| crystal | space group | system | theory | remark | result |
|---|---|---|---|---|---|
| 4H-SiC | P6_3mc, No. 186 | complex of substitutional B on the C site and the C vacancy (B_C–V_C), 4H polytype, charge 0, spin 1/2, on the quasi-cubic site of C and the quasi-cubic site of C, about C1 symmetry, nucleus: C with 4 Si at 1.85 to 1.89 Å, 1.85 Å from the atom with the most spin | DD-PBE0 on HSE06 geometries | - | isotropic HFCC for ¹³C 25.2 MHz; b(¹³C) (where A∥ = a + 2b) 3.57 MHz; Voronoi spin population of the atom 0.038 electrons |
| cubic C | Fd-3m, No. 227 | vacancy (V_C), charge +1, spin 1/2, about C2v symmetry, nucleus: C with 3 C at 1.49 Å, 2.72 Å from the atom with the most spin, mean of 2 alike | r²SCAN on HSE06 geometries | in a test radical the isotropic part was over 25% off the all-electron value | isotropic HFCC for ¹³C -39.1 MHz; b(¹³C) (where A∥ = a + 2b) -14.2 MHz |